Calculated properties

FeCoNi2 (Pmm2) | PET-OMat-S (machine-learned potential) (remark: without LO-TO splitting) | highest phonon wavenumber at q = 0 (without LO–TO splitting): 273 cm⁻¹
sodium manganese(III) oxide (P-1), neutral sodium vacancy defect, 24 atoms/cell | GGA-PBE | M_tot per cell: 1 Bohr magnetons | largest atomic spin magnetic moment: 3.765 Bohr magnetons
InGaS2 (R3m), nanosheet, 4-layer | PBE0@PBE | computed bandgap energy: 2.3 eV
Sn2SiGe5 (Ima2) | GGA-PBE | ΔE_f: 0.1 eV atom⁻¹
Sn2GeSe6 (R-3), nanosheet, 3-layer | LDA | ionization energy: 6.0 eV
SnSi2O6 (C2) | GGA-PBE | V/N: 15 A^3/atom
HfZrCN (R3m), sulfur dopant on a carbon site, sublattice concentration 1/7 | LAK (remark: doubtful: it includes the strain energy of another functional's geometry) | ΔE_sub: 0.5 eV
tetragonal cuprous mercuric iodide(101) slab, 5.6 Å thin film | GGA-PBE | surface formation energy: 0.1 J m-2
Hf2ZrTiN4 (C2/m), neutral zirconium vacancy defect, 32 atoms/cell | r2SCAN+D3(BJ) | electronic DOS in a window of about ±0.4 eV centered on the Fermi energy: 0.275 states/eV per atom
CoRu2Al3 (P-3m1) | AM05 | V/N: 13 A^3/atom
InGaTe2 (P63mc), nanosheet, 3-layer | r2SCAN+D3(BJ)-ATM | harmonic mean of the directional hole effective masses: 1.324 m₀
MnNiSeTe(11-20) slab (P3m1), 7.8 Å thin film | PET-OMat-S (machine-learned potential) | surface formation energy: 0.2 J m-2
Mg2GeO2Se2 (Cm) | SevenNet-l3i5 (machine-learned potential) | ΔE_f: -1.4 eV atom⁻¹
In5AlN6 (P3m1), sulfur dopant on a nitrogen site (site 6 of 6), sublattice concentration 1/18 | SevenNet-0 (machine-learned potential) | ΔE_sub: -0.3 eV
monoclinic strontium zinc tungstate(010) slab, 5.7 Å thin film | GGA-PBEsol | computed smallest direct gap: 3.007 eV
Ni3Al5 (P4/mmm), neutral nickel vacancy defect (site 3 of 3), 32 atoms/cell | GGA-PBEsol | electronic DOS in a window of about ±0.4 eV centered on the Fermi energy: 0.316 states/eV per atom
Zr6AlSiC4 (P-6m2), neutral Zr vacancy (site 2 of 3), 36-atom cell, from the pure elements | GGA-PBEsol | ΔE_f: 5.5 eV
IrRhPt6 (P-6m2), neutral platinum vacancy defect (site 1 of 2), vs. pure elements, 24 atoms/cell | GGA-PBE (remark: doubtful: it includes the strain energy of another functional's geometry) | ΔE_f: 0.7 eV
wurtzite mercuric telluride(11-20) slab, 11.5 Å thin film | GGA-PBE (remark: doubtful: it includes the strain energy of another functional's geometry) | surface formation energy: 0.1 J m-2
PtPdSi (I-4m2), copper dopant on a palladium site, sublattice concentration 1/8 | SevenNet-0 (machine-learned potential) | ΔE_sub: 0.8 eV
pyrite-type zinc disulfide(001) slab, 12.0 Å thin film | PW91 | surface formation energy: 0.3 J m-2
LaCu2InO4 (C2/m) | SevenNet-l3i5 (machine-learned potential) | ΔE_f: -1.7 eV atom⁻¹
Tl2SrPbI6 (C2/m) | revPBE | electron effective mass m*: 0.39 m₀
beta′-AgZn | GGA-PBEsol | unit-cell parameter a: 3.118 Å | density: 9.489 g/cm3 | mean NN distance: 2.700 Å | average distance from Ag to its 8 nearest neighbors: 2.700 Å [experiment: a = 3.16 Å (β', B2, medium-temperature phase)]
Li4Mg3Cd (R-3m), neutral lithium vacancy defect (next to 1 Cd, 6 Li and 7 Mg), 32 atoms/cell | LDA | electronic DOS in a window of about ±0.4 eV centered on the Fermi energy: 0.377 states/eV per atom
BeTa2 (I4/mcm) | GGA-PBEsol | V/N: 14 A^3/atom
ZnCd4S4Se (Cm) | GGA-PBE | ΔE_f: -0.7 eV atom⁻¹
HfZrTi2O8 (P2) | SevenNet-0 (machine-learned potential) | ΔE_f: -3.3 eV atom⁻¹
ilmenite-type cadmium metastannate(11-20) slab, 5.5 Å thin film | GGA-PBEsol | conduction band minimum below the vacuum level: 5.3 eV
SiGe(100) slab (Imm2), hydrogen-terminated film, 3.9 Å thick | PET-OMat-S (machine-learned potential) | γ (relative to bulk and molecular H2): 0.155 J m-2
CaBAs(010) slab (C2/m), 7.1 Å thin film | GGA-PBEsol (remark: doubtful) | electronic DOS in a window of about ±0.2 eV centered on the Fermi energy: 0.165 states/eV per atom
B1 lithium chloride(110) slab, 3.6 Å thin film | RPBE | conduction band minimum below the vacuum level: 1.8 eV